Simulation summary

When a substitutional Ta impurity at the Hf site neighboring a substitutional N impurity at the O site (Ta_Hf–N_O) in monoclinic HfO2 in P21/c (charge +1, spin 1/2, on the O site with 3 Hf at a mean 2.08 Å, about C1 symmetry, nucleus: O with 3 Hf at 2.05 to 2.13 Å, 2.79 Å from the atom with the most spin) is calculated with r2SCAN on HSE06 geometries (remark: this charge is never the stable one), the site spin magnetisation (Voronoi-cell integration) is 0.029 electrons.